DFT results

Compound & Space group & System & Method & Remark & Result & measured \\
\hline
Au1 Ga1 Ti1 Zn1 & Pmmm & - & SG4 & - & electronic DOS in a window of about ±0.2 eV centered on the Fermi energy 0.549 states/eV per atom; mean Fermi speed 4.465 10⁵ m/s & - \\
Ga1 In3 N6 Sc2 & C2/m & - & LDA & doubtful: it includes the strain energy of another functional's geometry & formation energy -0.99 eV per atom & - \\
Pb4 S1 Se2 Te1 & P4/mmm & +1% biaxial strain parallel to (001) & PBEsol & - & elastic strain energy 2.301 meV/atom; direction-averaged in-plane stress σip (positive for tension) 1.261 GPa & - \\
Ag2 F5 O1 Sb1 & Imm2 & - & SG4 & doubtful & hole effective mass (harmonic mean over directions) 8.299 m_e & - \\
Mo1 Pt4 V1 & Pmmm & - & HISS & - & electronic DOS in a window of about ±0.4 eV centered on the Fermi energy 0.423 states/eV per atom & - \\
Au1 In1 Pt1 & Imma & - & r²SCAN & - & Debye temperature ΘD from the average sound velocity 230.4 K & - \\
Cd4 S1 Se1 Te2 & R3m & +1% biaxial strain parallel to (0001), zero out-of-plane strain & Stillinger-Weber (force field) & - & elastic strain energy 2.131 meV/atom; direction-averaged in-plane stress σip (positive for tension) 1.122 GPa & - \\
inverse spinel Mg2TiO4 & Imma & - & HSE06 & - & density 3.571 g cm⁻³; average nearest-neighbor distance ⟨dNN⟩ 1.963 Å; unit-cell edge length a 5.923 Å; b lattice parameter 5.960 Å; lattice constant c 8.453 Å; minimum distance from Ti to any other atom 1.915 Å & Mg2TiO4 (Fd-3m): density 3.52 g/cm³ (293 K) \\
Nb2PtAu & I4/mmm & - & N12 & - & electronic DOS in a window of about ±0.2 eV centered on the Fermi energy 0.697 states/eV per atom; mean Fermi speed 5.438 10⁵ m/s & - \\
Hg5SSe4 & R3m & - & PET-OMat-S (machine-learned potential) & without LO-TO splitting & top zone-centre optical mode 228 cm-1 & - \\
Cl6 Cu1 Sn1 & R-3 & - & SevenNet-l3i5 (machine-learned potential) & - & formation energy -0.72 eV per atom & - \\
Co1 Ni1 Zr4 & I422 & - & r²SCAN & without LO-TO splitting & top zone-centre optical mode 200 cm-1 & - \\